First-principles data

## one Ti adatom at the triangular-microfaceted B step of the Cu(111) surface
transition-state theory on PBEsol with r²SCAN+rVV10's prefactor results
remark: the same calculation in r2SCAN+rVV10 missed its lab check on barriers
edge-diffusion jump rate per path along the base of the step at 25 °C: 5.7e+08 s⁻¹
edge-diffusion jump rate per path along the base of the step at 100 °C: 3.2e+09 s⁻¹
edge-diffusion jump rate per path along the base of the step at 250 °C: 2.2e+10 s⁻¹
edge-diffusion jump rate per path along the base of the step at 400 °C: 6.6e+10 s⁻¹